First-principles data

Within DFT (PBE), a two-dimensional (2D) nanosheet of InGa$_{5}$Te$_{5}$Se (+2.25% biaxial strain in its plane) is found to have a strain energy E$_{s}$ of 5.925 meV atom⁻¹ and an average in-plane stress (tensile positive) of 1.057 N/m.
Pt4Si3Ge (Pm) (+3% biaxial strain in the (001) plane) was studied in PET-OMAD-S (machine-learned potential), where its strain energy E$_{s}$ equals 20.00 meV atom⁻¹ and its avg. in-plane stress (+ = tension) equals 6.550 GPa.
Within MACE-MPA-0 (machine-learned potential), AlIn$_{5}$As$_{6}$ (Cm, #8) (-3% uniaxial strain along [010], other dimensions held) is found to have a strain energy E$_{s}$ of 7.863 meV atom⁻¹ and a uniaxial tensile stress (negative in compression) of -3.015 GPa.
purple gold (AuAl$_{2}$) (+0.5% uniaxial strain along [111]) was studied in PET-OMAD-S (machine-learned potential), where its strain energy E$_{s}$ equals 0.154 meV atom⁻¹ and its uniaxial tensile stress (negative in compression) equals 0.583 GPa.
Within Stillinger-Weber (force field), Cd$_{2}$SSe (P3m1, #156) (+2.4% biaxial strain in the (10-10) plane) is found to have a strain energy E$_{s}$ of 10.89 meV atom⁻¹ and an avg. in-plane stress (+ = tension) of 2.696 GPa.
Within MACE-MPA-0 (machine-learned potential), Ac$_{2}$ZnSn (Fm-3m, #225) (-1% biaxial strain in the (001) plane) is found to have a strain energy E$_{s}$ of 0.728 meV atom⁻¹ and an avg. in-plane stress (+ = tension) of -0.349 GPa.
Within DFT (PBEsol), In$_{7}$AlP$_{3}$Sb$_{5}$ (P3m1, #156) (+2.4% biaxial strain in the (0001) plane) is found to have a strain energy E$_{s}$ of 9.603 meV atom⁻¹ and an avg. in-plane stress (+ = tension) of 2.276 GPa.
Rh$_{2}$Co$_{4}$Ni (Imm2, #44) (-1.6% biaxial strain in the (100) plane) was studied in PET-OMat-S (machine-learned potential), where its strain energy E$_{s}$ equals 7.411 meV atom⁻¹ and its avg. in-plane stress (+ = tension) equals -6.360 GPa.
BaPbHfZrO6 (Pmmm) (-1% uniaxial strain along [010]) was studied in r2SCAN meta-GGA, where its strain energy E$_{s}$ equals 1.060 meV atom⁻¹ and its uniaxial tensile stress (negative in compression) equals -2.353 GPa.
Within PET-OMAD-S (machine-learned potential), a sheet of ZrSnSe4 (-1.6% biaxial strain in its plane) is found to have a strain energy E$_{s}$ of 4.656 meV atom⁻¹ and an average in-plane stress (tensile positive) of -1.158 N/m.
Within DFT (PBE), monoclinic zirconia (+1.5% biaxial strain in the (001) plane) is found to have a strain energy E$_{s}$ of 5.719 meV atom⁻¹ and an avg. in-plane stress (+ = tension) of 5.237 GPa.
Mg2Zn3O5 (Cm) (-1.2% biaxial strain in the (001) plane) was studied in MACE-MPA-0 (machine-learned potential), where its strain energy E$_{s}$ equals 1.649 meV atom⁻¹ and its avg. in-plane stress (+ = tension) equals -1.797 GPa.
half-Heusler LuNiBi (F-43m) (-1.5% biaxial strain in the (001) plane) was studied in r2SCAN meta-GGA, where its strain energy E$_{s}$ equals 6.920 meV atom⁻¹ and its avg. in-plane stress (+ = tension) equals -3.286 GPa.
BaPbSn$_{2}$O$_{6}$ (Amm2, #38) (-4.5% biaxial strain in the (100) plane, other dimensions held) was studied in r2SCAN meta-GGA, where its strain energy E$_{s}$ equals 78.43 meV atom⁻¹ and its avg. in-plane stress (+ = tension) equals -22.23 GPa.
Within PET-MAD-S 1.6 (machine-learned potential), B2 ruthenium aluminide (Pm-3m, #221) (-1.2% uniaxial strain along [110]) is found to have a strain energy E$_{s}$ of 1.820 meV atom⁻¹ and a uniaxial tensile stress (negative in compression) of -3.595 GPa.
BiSbTe$_{2}$ (P3m1, #156) (+1.2% uniaxial strain along [1-100]) was studied in DFT-LDA, where its strain energy E$_{s}$ equals 0.664 meV atom⁻¹ and its uniaxial tensile stress (negative in compression) equals 0.538 GPa.
scandium aluminate perovskite (+1.5% biaxial strain in the (010) plane, other dimensions held) was studied in PET-OMat-S (machine-learned potential), where its strain energy E$_{s}$ equals 6.767 meV atom⁻¹ and its avg. in-plane stress (+ = tension) equals 7.253 GPa.
ReMo₃S₆Se₂ (#156) (+4.5% biaxial strain in (0001), no Poisson relaxation) was studied in PBE+D3(BJ), where its strain energy E$_{s}$ equals 42.65 meV atom⁻¹ and its avg. in-plane stress (+ = tension) equals 7.730 GPa.
Within MACE-MPA-0 (machine-learned potential), chalcopyrite beryllium silicon nitride (-1.6% uniaxial strain along [001]) is found to have a strain energy E$_{s}$ of 2.046 meV atom⁻¹ and a uniaxial tensile stress (negative in compression) of -4.767 GPa.
SnGe$_{3}$ (P6$_{3}$mc, #186) (+3% uniaxial strain along [0001], other dimensions held) was studied in PET-OMat-S (machine-learned potential), where its strain energy E$_{s}$ equals 7.351 meV atom⁻¹ and its uniaxial tensile stress (negative in compression) equals 2.874 GPa.
SnPbHf2O6 (Amm2) (-1% biaxial strain in the (010) plane) was studied in SevenNet-0 (machine-learned potential), where its strain energy E$_{s}$ equals 2.077 meV atom⁻¹ and its avg. in-plane stress (+ = tension) equals -2.315 GPa.
HfZrC$_{2}$ (R-3m, #166) (-3.6% uniaxial strain along [1-100], other dimensions held) was studied in PET-OMat-S (machine-learned potential), where its strain energy E$_{s}$ equals 24.14 meV atom⁻¹ and its uniaxial tensile stress (negative in compression) equals -17.48 GPa.
Within HSE06 hybrid DFT, WMoS$_{2}$Se$_{2}$ (Pm, #6) (+1% biaxial strain in the (001) plane) (remark: doubtful: it includes the strain energy of another functional's geometry) is found to have a strain energy E$_{s}$ of 1.919 meV atom⁻¹.
ScIn2GaO6 (R3) (-1.6% uniaxial strain along [11-20]) was studied in DFT-LDA, where its strain energy E$_{s}$ equals 2.014 meV atom⁻¹ and its uniaxial tensile stress (negative in compression) equals -3.330 GPa.